Computed values

compound  case  theory  E_f [eV]
α-quartz silicon(IV) oxide  neutral O monovacancy (V_O), 27-atom cell, O-rich  MACE-MPA-0 (machine-learned potential)  6.00